[PBE] Sc2Cr3Si5 (Ibam): net magnetic moment μ = 0.00 μB per atom
[PBEsol] MnCo7 (No. 123): net magnetic moment μ = 1.34 μB per atom
[revPBE] CoSe (P63/mmc), on the lattice of TiSe: net magnetic moment μ = 0.67 μB per atom
[PBE] ZnCNi3 (Pm-3m), on the lattice of MgCNi3: net magnetic moment μ = 0.00 μB per atom
[r2SCAN] L10 PtMn, +0.5% biaxial strain in the (110) plane (remark: not the ground state): net magnetic moment μ = 2.21 μB per atom
[PBE+U] FeCr3O7 (No. 148): net magnetic moment μ = 0.18 μB per atom
[RPBE] TiVO4 (No. 65), -3% uniaxial strain along [010]: net magnetic moment μ = 0.17 μB per atom
[rev-vdW-DF2] InFePI (P4mm): net magnetic moment μ = 0.37 μB per atom